Benchmark for Ni3GeTe2 (P63/mmc)

Density. Measurements give 7.89 g/cm³ (hexagonal, X-ray density). Calculations give 7.88 g/cm³ with DFT (PBEsol), 7.26 g/cm³ with DFT (PBE), 7.7 g/cm³ with r2SCAN+rVV10, 7.43 g/cm³ with r2SCAN meta-GGA and 7.795 g/cm³ with r2SCAN+D3(BJ).

Lattice constant c. Measurements give 16.02 Å (hexagonal). Calculations give 16.42 Å with r2SCAN+rVV10 and 16.26 Å with r2SCAN+D3(BJ).

Lattice constant a. Experiment gives 3.911 Å (hexagonal). Calculations give 3.901 Å with r2SCAN+D3(BJ) and 3.907 Å with r2SCAN+rVV10.